Calculated properties

Task: estimate the r²SCAN result for a substitutional nickel impurity at the copper site in tetragonal CuTi$_{2}$H$_{2}$ [I4/mmm, no. 139] (sublattice concentration 1/5).
Answer: average DOS within approximately ±0.4 eV of the Fermi level 0.718 states/eV per atom

Q: What does mBEEF give for cubic Cu$_{3}$Ti$_{5}$ [Im$\bar{3}$m, no. 229] (remark: doubtful: the average over energy may be far from the value at the Fermi level itself, and can even change the other way)?
A: The average DOS within approximately ±0.4 eV of the Fermi level is 1.501 states/eV per atom.

Q: What does optB88-vdW give for a substitutional cadmium impurity at the aluminum site in L21 AlCu$_{2}$Ti (sublattice concentration 1/8)?
A: The average DOS within approximately ±0.4 eV of the Fermi level is 0.456 states/eV per atom.

Task: estimate the CHGNet 0.3.0+D3(BJ) (machine-learned potential) result for LaNiO6I [P312].
Answer: B$_{0}$ 128 GPa

Task: estimate the r2SCAN+rVV10 result for cubic Fe$_{4}$YP$_{12}$ [Im$\bar{3}$, no. 204].
Answer: formation enthalpy -0.57 eV/atom

Task: estimate the r²SCAN result for the orthorhombic Al$_{8}$RhIr$_{2}$ (001) surface [Immm, no. 71] (5.7 Å thick film).
Answer: nearest-neighbor distance averaged over all atoms 2.504 Å, vertical distance between the film's topmost and bottommost nuclei 4.019 Å and separation of the closest pair of atoms 2.443 Å

Task: estimate the rSCAN result for Mg2IrCu3 [R-3m].
Answer: average DOS within approximately ±0.4 eV of the Fermi level 0.413 states/eV per atom

Task: estimate the rVV10 result for triclinic VHgO$_{3}$ [P$\bar{1}$, no. 2] (remark: doubtful).
Answer: effective mass of electrons 1.54 mₑ

Task: estimate the r2SCAN+rVV10 result for Ni substituting for Al (6-fold site) in CaAl2SiO6 [Cc] (1 in 8) (remark: doubtful: it includes the strain energy of another functional's geometry).
Answer: ΔE$_{sub}$ 6.42 eV

Task: estimate the PET-MAD-S 1.6 (machine-learned potential) result for ZrGa2Al3 [C2/c].
Answer: volume per atom 17.0 Å³ per atom

Task: estimate the HSE result for the (110) surface of NiAu2 [I4/mmm] (4.0 Å film).
Answer: magnetic moment 0.36 μ_B/atom

Q: What does HSE give for the rhombohedral SnGe$_{4}$Se$_{4}$Te (11$\bar{2}$0) surface [R3m, no. 160] (8.0 Å thick film)?
A: The calculated lowest direct band-gap energy E$_{dir}$ is 1.322 eV.

Q: What does GGA-PBEsol give for the (110) surface of Fe4IrAl5 [P4/mmm] (8.2 Å film)?
A: The nearest-neighbor distance averaged over all atoms is 2.476 Å, the vertical distance between the film's topmost and bottommost nuclei is 6.571 Å and the separation of the closest pair of atoms is 2.446 Å.

Task: estimate the HSE result for a neutral aluminum-on-gallium antisite defect (site 1 of 3) in triclinic AlGa$_{3}$InSb$_{5}$ [P1, no. 1] (30-atom simulation cell, with respect to the elemental phases) (remark: doubtful: it includes the strain energy of another functional's geometry).
Answer: formation enthalpy -0.08 eV

Q: What does OFR2 give for P substituting for N in ScZrN [P3m1] (1 in 9)?
A: The average DOS within approximately ±0.4 eV of the Fermi level is 0.739 states/eV per atom.

Q: What does SevenNet-0 (machine-learned potential) give for Ta6Cr5Mn [Immm]?
A: The formation enthalpy is -0.15 eV/atom.

Task: estimate the HSE12s result for a substitutional chlorine impurity at the tellurium site (5-fold site) in orthorhombic Sc$_{3}$Te$_{4}$ [Cmmm, no. 65] (sublattice concentration 1/16).
Answer: average DOS within approximately ±0.4 eV of the Fermi level 0.349 states/eV per atom

Task: estimate the PBEsol+D3(BJ) result for HgZnSe2 [Pmn21].
Answer: formation enthalpy -0.32 eV/atom

Task: estimate the GGA-PBEsol result for the monoclinic Ni$_{3}$Fe$_{2}$Mn (100) surface [C2/m, no. 12] (11.1 Å thick film) (remark: doubtful).
Answer: work function Φ 4.44 eV

Q: What does r²SCAN give for the tetragonal RhFe$_{4}$Zr$_{5}$ (101) surface [P4/mmm, no. 123] (9.3 Å thick film)?
A: The magnetic moment is 0.45 μ_B/atom.

Task: estimate the MACE-MPA-0 (machine-learned potential) result for monoclinic In$_{4}$NbHf$_{7}$ [Cm, no. 8].
Answer: B$_{0}$ 112 GPa

Task: estimate the HSE result for the (11-20) surface of Mg2YCu2Ge2 [R-3m] (8.4 Å film).
Answer: calculated band-gap energy 0.00 eV

Q: What does SCAN+rVV10 give for a (110) slab of In$_{4}$Ti$_{5}$ (ca. 7 Å thick)?
A: The work function Φ is 4.45 eV.

Q: What does HSE give for the rhombohedral PbMgS$_{2}$ (11$\bar{2}$0) surface [R$\bar{3}$m, no. 166] (7.8 Å thick film)?
A: The ionization potential (IP) is 5.65 eV.